Q: What does r2SCAN meta-GGA give for AgRh(CO<sub>3</sub>)<sub>2</sub> (P6<sub>3</sub>/m, No. 176)?
A: The calculated E<sub>g</sub>^dir is 2.10 eV.

Q: What does DFT (PBEsol) give for LiPt<sub>2</sub>B<sub>2</sub> (I4/mmm, No. 139)?
A: The magnetization M is 0.00 μB per atom.

Task: estimate the r2SCAN meta-GGA result for BaSbO<sub>2</sub>I (Cmcm, No. 63).
Answer: high-frequency dielectric constant ε<sub>∞</sub> (r2SCAN) 4.33

Task: estimate the DFT (PBE) result for OsRhIr<sub>2</sub>Al<sub>4</sub> (P4/mmm, No. 123).
Answer: average volume per atom 13.7 Å^3/atom

Task: estimate the r2SCAN meta-GGA result for SrCaPb2S4 (P4/nmm).
Answer: D<sub>calc</sub> 5.32 g cm⁻³, ΔE vs. competing phases 20 meV/atom and E<sub>coh</sub> 4.22 eV per atom

Task: estimate the r2SCAN meta-GGA result for CsKMg2F6 (P63/mmc).
Answer: D<sub>calc</sub> 3.76 g cm⁻³, ΔE vs. competing phases 57 meV/atom and E<sub>coh</sub> 4.51 eV per atom

Q: What does r²SCAN+rVV10 give for PbBr<sub>2</sub>Cl<sub>2</sub> (C2/m, No. 12)?
A: The average volume per atom is 30.4 Å^3/atom.

Q: What does HSE06 hybrid DFT give for AgGeI<sub>3</sub> (P6<sub>3</sub>22, No. 182)?
A: The calculated E<sub>g</sub>^dir is 2.18 eV.

Task: estimate the r2SCAN meta-GGA result for Lu<sub>2</sub>ZnO<sub>2</sub>I<sub>4</sub> (P-4m2, No. 115).
Answer: D<sub>calc</sub> 6.32 g cm⁻³, ΔE vs. competing phases 27 meV/atom and E<sub>coh</sub> 4.47 eV per atom

Task: estimate the anisotropic Eliashberg theory in PBEsol result for NbBi<sub>4</sub> (P4/mcc, No. 124).
Answer: critical temperature within the anisotropic Migdal–Eliashberg formalism 0.9 K

Q: What does r2SCAN meta-GGA give for LuZr<sub>3</sub>S<sub>6</sub> (C2/m, No. 12)?
A: The D<sub>calc</sub> is 5.04 g cm⁻³, the ΔE vs. competing phases is 36 meV/atom, the E<sub>coh</sub> is 5.86 eV per atom and the DOS at E<sub>F</sub> is 0.52 per eV per atom.

Q: What does r2SCAN meta-GGA give for LiYFeH<sub>6</sub> (F-43m, No. 216)?
A: The calculated bandgap is 2.18 eV.

Task: estimate the r²SCAN+rVV10 result for hafnium silicon telluride (P4/nmm, No. 129).
Answer: largest principal value of the plasma frequency tensor 4.42 eV and plasma frequency anisotropy (ω<sub>p</sub>,max − ω<sub>p</sub>,min) 3.17 eV

Q: What does PBEsol, harmonic give for sodium permanganate (I4<sub>1</sub>/a, No. 88) (element: Na)?
A: The PBEsol frequency of the lowest zone-center optical mode (imaginary given as negative) is 77 1/cm, the highest zone-centre vibrational frequency in PBEsol neglecting LO–TO splitting is 987 1/cm, the PBEsol-calculated frequency of the lowest-lying cell-doubling phonon (negative for an unstable mode) is 35 1/cm, the GGA-PBEsol frequency of the leading phonon instability (negative, 0 if absent) is 0 1/cm, the maximum phonon frequency (PBEsol) is 996 1/cm and the average phonon wavenumber in GGA-PBEsol is 372 1/cm.

Task: estimate the r²SCAN, from the optical spectrum result for rock-salt scandium monoxide.
Answer: plasma frequency ω<sub>p</sub> of the free electrons 7.74 eV

Task: estimate the r2SCAN meta-GGA result for NaBaBr<sub>3</sub> (Pnma, No. 62).
Answer: calculated bandgap 4.40 eV

Q: What does r²SCAN+rVV10 with independent particles and HSE06's gap, at long wavelengths give for CuMgBO<sub>3</sub> (P2<sub>1</sub>/m, No. 11)?
A: The long-wavelength birefringence in the independent-particle approximation is 0.265 and the long-wavelength refractive index (IPA) is 2.01.

Q: What does r²SCAN+rVV10 give for Li<sub>4</sub>CuCl<sub>5</sub> (C2/c, No. 15)?
A: The electron effective mass for density of states calculations is 0.83 m0, the m*<sub>e</sub> along the lightest axis is 0.40 m0, the maximum directional electron effective mass is 6.29 m0, the energy separation to the next conduction band at the CBM is 1.87 eV, the m*<sub>DOS</sub>,h is 1.94 m0 and the smallest principal effective mass of holes is 0.70 m0.

Task: estimate the optB86b-vdW result for YInS2 (P-3m1).
Answer: calculated bandgap 0.20 eV

Q: What does r2SCAN meta-GGA give for bismuth scandate (R3c, No. 161)?
A: The high-frequency dielectric constant ε<sub>∞</sub> is 5.44, the lowest zone-centre optical mode frequency is 76 1/cm and the highest zone-centre phonon wavenumber with the longitudinal-optical (LO) correction is 668 1/cm.

Q: What does r2SCAN meta-GGA give for Rb2HgO2 (I4/mmm)?
A: The formation enthalpy is -1.13 eV per atom.

Q: What does r²SCAN+D4 give for NbMoSe (P4/nmm, No. 129)?
A: The average volume per atom is 18.5 Å^3/atom.

Task: estimate the Boltzmann equation in r²SCAN+rVV10 result for lanthanum diselenide (P2<sub>1</sub>/c, No. 14).
Answer: κ<sub>l</sub>,avg (300 K, phonon BTE, r2SCAN) 2.52 W/m-K

Q: What does r2SCAN meta-GGA give for Mg5In (R32)?
A: The D<sub>calc</sub> is 2.91 g cm⁻³, the ΔE vs. competing phases is 18 meV/atom, the E<sub>coh</sub> is 1.88 eV per atom and the DOS at E<sub>F</sub> is 0.35 per eV per atom.